{"compound": "Ta2NiC2", "space_group": "Immm", "method": "DFT-r2SCAN", "crystallographic density Dx [g/cc]": 14.18, "cohesive energy [eV/atom]": 7.17, "density of states at the Fermi level [per eV per atom]": 0.22}
{"compound": "monoclinic Cd2 Cs3 Li1 Sn2", "space_group": "C2/m", "method": "DFT-r2SCAN", "calculated band gap Eg [eV]": 0.4}
{"compound": "BaPdCl6", "space_group": "C2/c", "method": "r2SCAN+rVV10", "magnetic moment per atom [μB/atom]": 0.0}
{"compound": "monoclinic F4 Na1 Pd1", "space_group": "P2₁/c", "method": "DFT-r2SCAN", "crystallographic density Dx [g/cc]": 4.19, "formation energy ΔEcp relative to the most competing phases [meV atom⁻¹]": 10, "cohesive energy [eV/atom]": 3.48}